With r2SCAN with semicore states, we obtain for an O atom (bonded to 1 Ga and 3 Zn at 1.85 to 2.10 Å) (the 3rd highest in coupling of 3 such) in amorphous oxide of Ga and Zn in the atomic ratio 1:2 (quenched sample no. 7, free of defects) (remark: such values missed their lab check; a learned potential made the glass) a quadrupole coupling C_Q of ¹⁷O of -3.52 MHz.
With r2SCAN, we obtain for β-Ga2O3 (C2/m) with V on 4.17% of the Ga sites (1.6×10²¹ cm⁻³) (periodic array of neutral dopants, site beside 6 O, at the undoped r2SCAN lattice, site symmetry m) (remark: not checked against measurements) a mean nearest-neighbor distance of V of 2.021 Å, a shortest nearest-neighbor distance of V of 1.940 Å, a longest nearest-neighbor distance of V of 2.091 Å, a displacement of V from the lattice site of 0.02 Å, a magnetic moment per dopant of 2 μB and a mean nearest-neighbor distance of the replaced atom in the undoped host of 1.998 Å.
Calculations on layered hexagonal (held flat) Al0.75Sc0.25N with C on 2.08% of the anion sites and O on 2.08% of the anion sites (stress-free, one quasi-random Al36Sc12CN46O cell) with r2SCAN+rVV10 yield an effective coordination number of O of 3.4, a mean bond length of O of 1.968 Å, an effective coordination number of C of 4.9 and a mean bond length of C of 2.032 Å.
With G0W0@ωB97X-D3(BJ)//ωB97X-D3(BJ), we obtain for gaseous HfOCl (name: chlorooxohafnium) (remark: not checked against measurements) a binding energy of occupied level 7 (counted from the highest, with levels of like energy grouped) of 13.1 eV, a binding energy of occupied level 8 (counted from the highest, with levels of like energy grouped) of 24.4 eV and a binding energy of occupied level 9 (counted from the highest, with levels of like energy grouped) of 26.5 eV.